First-principles data

1. hexagonal WPt$_{5}$ (space group P$\bar{6}$2m, hexagonal): EAM (force field) bulk modulus 229 GPa
2. hexagonal Mn$_{4}$ZnGaC$_{2}$ (space group P$\bar{6}$m2, hexagonal): MACE-MPA-0 (machine-learned potential) bulk modulus 121 GPa
3. CrCo4 (space group I4/m): MEAM (force field) bulk modulus 193 GPa
4. CsTlIn2ICl3 (space group P1), P1 order with 45% unlike pairs: PET-MAD-S 1.6 (machine-learned potential) bulk modulus 10 GPa
5. tetragonal Nd$_{2}$MnIr$_{4}$As$_{3}$ (space group P$\bar{4}$m2, tetragonal): MACE-MPA-0 (machine-learned potential) bulk modulus 146 GPa
6. hexagonal Zr$_{3}$PtNiAgAl$_{3}$ (space group P$\bar{6}$, hexagonal): HSE06 bulk modulus 141 GPa
7. orthorhombic W$_{3}$VN$_{4}$ (space group Fmm2, orthorhombic): SevenNet-l3i5 (machine-learned potential) bulk modulus 340 GPa
8. CuPN2 (space group I-42d): PBEsol bulk modulus 226 GPa
9. Pd4Ag2AlZn (space group P4/mmm): r²SCAN bulk modulus 146 GPa
10. Ba2AlSnP (space group P21/m): PBEsol bulk modulus 29 GPa
11. monoclinic Ba$_{4}$Se$_{3}$ (space group C2/m, monoclinic), with the lattice vectors of Sr$_{4}$Se$_{3}$: PET-OMat-S (machine-learned potential) bulk modulus 40 GPa
12. BaFeSeO6 (space group P312, No. 149), fixed BaFeTeO6 cell: PET-OMat-S+D3(BJ) (machine-learned potential) bulk modulus 68 GPa